Computed values

At the r2SCAN+rVV10 level, a free-standing (001) film of 12 cation layers cut from polar orthorhombic (Pca21) ZrO2 (polar axis c, with 2 H2O taken up on each face and 1 × (H⁺ taken off on the positive face and H⁺ added on the negative face) per 27 Å² cell) (remark: not checked against measurements) shows a layer-averaged cation Bader charge (cation layer 1, numbered from the positive face of the polarisation) of 2.69 e, a layer-averaged cation Bader charge (cation layer 2, numbered from the positive face of the polarisation) of 2.68 e, a layer-averaged cation Bader charge (cation layer 3, numbered from the positive face of the polarisation) of 2.68 e, a layer-averaged cation Bader charge (cation layer 4, numbered from the positive face of the polarisation) of 2.68 e, a layer-averaged cation Bader charge (cation layer 5, numbered from the positive face of the polarisation) of 2.68 e and a layer-averaged cation Bader charge (cation layer 6, numbered from the positive face of the polarisation) of 2.68 e. According to r2SCAN+rVV10, a freestanding (001)-oriented HfO₂ thin film 6 cation layers thick, cut from the ferroelectric orthorhombic Pca2_1 phase (polar axis c, with 2 × (OH⁻ added on the positive face and H⁺ added on the negative face) per 26 Å² cell, faces named by its polarization as cut) (remark: not checked against measurements; the film left that phase as it relaxed, and what it became depends on the search) has a layer-averaged cation Bader charge (cation layer 1, numbered from the positive face of the polarisation) of 2.64 e, a layer-averaged cation Bader charge (cation layer 2, numbered from the positive face of the polarisation) of 2.65 e, a layer-averaged cation Bader charge (cation layer 3, numbered from the positive face of the polarisation) of 2.65 e, a layer-averaged cation Bader charge (cation layer 4, numbered from the positive face of the polarisation) of 2.65 e, a layer-averaged cation Bader charge (cation layer 5, numbered from the positive face of the polarisation) of 2.65 e and a layer-averaged cation Bader charge (cation layer 6, numbered from the positive face of the polarisation) of 2.64 e. At the r2SCAN+rVV10 level, a free-standing (110) slab of tetragonal (P42/nmc) Hf₀.₅Zr₀.₅O₂ with 6 cation layers (indexed on a 3.6 × 3.6 × 5.2 Å cell, Hf and Zr in alternate planes, 1×2 cell, bare, held to its symmetry) (remark: not checked against measurements; keeps its phase only while its symmetry is held) shows an average Bader charge on the cations of cation plane 1, counting inwards from the surface (mean of the two sides) of 2.59 e, an average Bader charge on the cations of cation plane 2, counting inwards from the surface (mean of the two sides) of 2.67 e and an average Bader charge on the cations of cation plane 3, counting inwards from the surface (mean of the two sides) of 2.68 e.